Calculated properties

With HSE12s, we obtain for intermetallic ScPdCuSn (F-43m) (remark: without LO-TO splitting) a highest phonon wavenumber at q = 0 (without LO–TO splitting) of 222 cm^-1.